Within r²SCAN+rVV10 with HSE06 band edges, a P vacancy defect (Vac_P) in In4AsP3 (P-43m) is found to have a (1+/1-) transition level above the valence band of 0.68 eV and a (1+/1-) transition level below the conduction band of 0.46 eV. An Al substitutional on Hf (Al_Hf) in rubidium lithium hafnium sulfide RbLiHfS3 (Cmcm) (at the chemical potential limit most favorable to the defect) was studied in r²SCAN with HSE06 band edges, where its defect formation energy at mid-gap equals 1.39 eV. As migration by the vacancy mechanism in SiC (P63mc) (4H, on Si's site, paired with a vacancy of Si, charge -2, unpaired electrons: 1) was studied in r2SCAN, where its 2D migration barrier in the (0 0 1) plane equals 2.93 eV, its energy of the highest saddle point for an impurity jump equals 2.38 eV and its upper-bound estimate of the three-dimensional migration energy barrier equals 3.75 eV. A F substitutional on Se (F_Se) in Cd4TeSe3 (P-43m) (at the chemical potential limit most favorable to the defect) was studied in r²SCAN+rVV10 with HSE06 band edges, where its charge-state +1 formation energy (EF at the VB maximum) equals 0.07 eV and its charge-state -1 formation energy (EF at the VB maximum) equals 2.62 eV. Within r²SCAN+rVV10, a self-trapped electron in BaGa2Se4 (Cccm) (remark: no self-trapped carrier was found) is found to have a polaron stabilization energy of 0.00 eV. The (101) surface of thallium barium vanadium oxide TlBaVO4 (Pnma) (terminated by 2 O over Tl) was studied in r2SCAN, where its vertical relaxation of surface oxygen (negative towards the centre of the slab) equals -0.09 angstrom. Within r2SCAN, a random substitutional alloy of (Ga0.625Rh0.375)2Se3 (Cc) (remark: The cell didn't keep the structure that is given, since its atoms moved up to 0.9 Å from their sites, so its values are those of a distorted form) is found to have a mixing energy of 98.7 meV/atom, an enthalpic interaction parameter of 1.052 eV per shared site, a net magnetic spin moment μ_spin of 0.01 μB/atom, a D_calc of 5.61 g/cc and a relative volume of mixing ΔV_mix/V_Vegard of 1.4 %. Mg vacancy in Mg3Si6P8 (P4332) (site 8c at 0.49 0.49 0.49, in the growth that favours it most) was studied in r²SCAN with HSE06 band edges (remark: further charges may be stable), where its defect formation energy at mid-gap equals 2.16 eV. Cu2HfTe2S (C2/m) was studied in r²SCAN with HSE06 band edges, where its p-type pinning energy E_pin(p) − E_VBM equals -0.59 eV and its EC − EF at the n-type dopability limit equals 0.15 eV. Within r2SCAN, a random substitutional alloy of Y3.75Sc1.25Ge3 (P63/mcm) is found to have a mean atomic volume of 23.9 Å³ per atom. Within r²SCAN with HSE06 band edges, an O vacancy defect (Vac_O) in strontium calcium oxide Sr3CaO4 (Cmmm) (4i site at (0, 0.26, 0)) (remark: further charges may be stable) is found to have a number of unpaired electrons in the +2 charge state of 0.00, a number of unpaired electrons in the +1 charge state of 1 and a number of unpaired electrons in the 0 charge state of 0.00. Within r2SCAN, the (100) surface of LiMgAuSn (F-43m) (ending in half a plane of MgSn over LiAu) is found to have a mean surface excess energy per unit area of 0.57 J/m^2 and a mean surface stress (fxx + fyy)/2 (tension positive) of 1.6 N/m. Within RPA+ on r²SCAN's orbitals, diffusion of As-site S via As vacancies in BAs (zinc-blende, q=0) (remark: In r2SCAN the search met a form with two or more host atoms on other elements' sites, 4.0 eV under the path's top; The program warned of excitonic_instability at the lowest form or on the highest hop, so an electronic state may not be the lowest; At the highest saddle the closed shell isn't the lowest electronic state; r2SCAN's gap at that k-point is only 0.37 eV in one structure, and the RPA is unsure at small gaps; r2SCAN's own value at that k-point differs by 0.62 eV from that with the cell's usual sampling, so the defect's levels disperse or its state differs; this method missed its lab check) is found to have a three-dimensional diffusion barrier of 6.02 eV. Within HSE06, the (010) surface of calcium tantalum oxide CaTa2O6 (Pnma) (terminated by half a layer of CaO2 over O, from the bulk band edges) is found to have an ionization potential (IP) of 7.94 eV. Within HSE06, a (310)-oriented cubic PbTiO3 surface (terminated by half a layer of O over PbTiO, from the bulk band edges) is found to have an ionization potential (IP) of 5.81 eV. In the lab, PbTiO3 (P4mm) shows an ionisation energy of 6.9 eV (valence band maximum relative to vacuum). The (010) surface of calcium zinc silicide Ca2Zn3Si (Fmmm) (terminated by half a layer of CaZn2 over CaZnSi) was studied in r2SCAN, where its average surface stress (fxx + fyy)/2 (positive in tension) equals 0.7 N/m. Within r²SCAN+U, the (010) surface of potassium cobalt fluoride K3Co2F7 (C2) (terminated by K3Co2F7 over K3Co2F7, from the bulk band edges) is found to have an ionization potential (IP) of 5.18 eV. The (110) surface of MgCd3S4 (P-43m) (ending in Cd2S2 over MgCdS2, from the bulk band edges) was studied in HSE06, where its electron affinity χ equals 4.25 eV. Within r²SCAN+rVV10, Sn2TeSe3 (Pm) is found to have a calculated minimum direct band gap of 0.29 eV and a bandgap calculated with spin–orbit coupling (SOC) of 0.08 eV. the zinc vanadium oxide ZnV3O8 (Iba2) was studied in r²SCAN+U, where its ΔEf equals -2.27 eV atom⁻¹. Within r²SCAN+rVV10 with HSE06 band edges, antisite Tl on the Se sublattice (Tl_Se) in thallium dysprosium selenide TlDySe2 (R-3m) (remark: further charges may be stable) is found to have a number of unpaired electrons in the +3 charge state of 0.00, a number of unpaired electrons in the +2 charge state of 1, a number of unpaired electrons in the +1 charge state of 2, a number of unpaired electrons in the 0 charge state of 3, a number of unpaired electrons in the -1 charge state of 2 and a number of unpaired electrons in the -2 charge state of 1. The (111) surface of barium calcium chromium fluoride BaCaCrF7 (P2/c) (terminated by F (out of 3 F) over 4 F, 2 F (out of 3 F) and CrF, from the bulk band edges) was studied in HSE06, where its ionization potential (IP) equals 8.58 eV. Within r²SCAN+rVV10, a random alloy of Ga0.733Ru0.267Sb (F-43m) is found to have a mean atomic volume of 27.5 Å³ per atom. a (100)-oriented BiCuOSe surface (P4/nmm) (terminated by BiCuOSe over BiCuOSe, from the bulk band edges) was studied in r2SCAN, where its electron affinity χ equals 3.69 eV. The (110) surface of calcium copper oxide CaCu2O4 (I41/a) (terminated by half a layer of Ca over O) was studied in r2SCAN, where its E_surf equals 1.49 J/m^2. Within r2SCAN, a random substitutional alloy of Zr0.75La0.25Ge (Pnma) is found to have a mixing energy of 105.5 meV/atom, an enthalpic interaction parameter of 1.125 eV per shared site, a net magnetic spin moment μ_spin of 0.00 μB/atom, a D_calc of 7.01 g/cc and a relative volume of mixing ΔV_mix/V_Vegard of 0.6 %. Within r2SCAN, the Ti–O complex (Ti_In–O_i) in c-In2O3 is found to have an E_bind for (Ti_In–O_i)[2+] formed from Ti_In[1+] + O_i[1+] (positive means attraction) of 0.25 eV, an E_bind for (Ti_In–O_i)[1+] formed from Ti_In[1+] + O_i[0] (positive means attraction) of 0.76 eV and an E_bind for (Ti_In–O_i)[1-] formed from Ti_In[1+] + O_i[2-] (positive means attraction) of 1.27 eV. Within r2SCAN, the (001) surface of clinopyroxene MgGeO3 (C2/c) (ending in O over 2 O) is found to have a vertical relaxation of surface oxygen (negative towards the centre of the slab) of -0.20 angstrom. Within r²SCAN with HSE06 band edges, interstitial Sr in Sr5Ge2N6 (C2/c) (in equilibrium with the phases into which the crystal would decompose) (remark: further charges may be stable) is found to have a charge-state +2 formation energy (EF at the VB maximum) of -0.87 eV, a charge-state +1 formation energy (EF at the VB maximum) of 1.60 eV and a charge-state 0 formation energy (EF at the VB maximum) of 4.10 eV. The F–H complex (F_O–H_i) in sinoite (Si2N2O) was studied in HSE06, where its E_bind for p-type limit, EF = Ev (positive means attraction) equals -0.91 eV and its E_bind for n-type limit, EF = Ec (positive means attraction) equals 0.19 eV. The (0001) surface of LaY2Cu2Al7 (R-3m) (ending in half a plane of Al over Y) was studied in r2SCAN, where its work function Φ equals 3.17 eV. Within r²SCAN with HSE06 band edges, a Cl substitutional on O (Cl_O) in delafossite AgAlO2 (R-3m) (in equilibrium with the host's decomposition products) is found to have a charge-state +1 formation energy (EF at the VB maximum) of 2.31 eV and a charge-state 0 formation energy (EF at the VB maximum) of 5.05 eV.